CH3I* dissociation to CH3* + I* at the (111) surface of platinum by rev-vdW-DF2 => stretched C-I bond length in the TS geometry (bond breaking) 2.67 Å, ν_imag of the transition state (magnitude, slab frozen) 388 cm^-1, Q_ads^TS (Bader, net) 0.33 e, ZPE(TS) − ZPE(reactant state) -0.08 eV